First-principles data

Ni5MgAs [No. 123] by LAK => D(E) averaged from about 0.2 eV below to about 0.2 eV above E_F 0.845 states/eV per atom
Ti3Co3RhAl [No. 20] by PET-OMat-S (machine-learned potential) => Voigt–Reuss–Hill shear modulus 74.36 GPa, aggregate Young's modulus Y (VRH) 192.5 GPa, Poisson's ratio (Hill) 0.294, isotropic aggregate V_P 6.055 km/s, shear sound speed (polycrystalline) 3.270 km/s, θ_D^el 457.1 K